Calculated properties

| Formula | Theory | Result |
|---|---|---|
| Mn_W–H_ad complex in free-standing monolayer 2H-WSe2 | r2SCAN+rVV10 | most stable charge state for EF at midgap 0.00 e |
| Co_S in free-standing monolayer 2H-WS2 | dielectric-dependent range-separated hybrid r2SCAN | most stable charge state for EF at midgap 0.00 e; highest accessible stable charge state q 1 e; lower end of the range of stable charges -1 e |